Within CHGNet 0.3.0+D3(BJ) (machine-learned potential), Cs₂LiLuCl₆ (space group No. 166) (uniaxially strained by +2.4% along [11-20]) is found to have a V/N of 29 A^3/atom.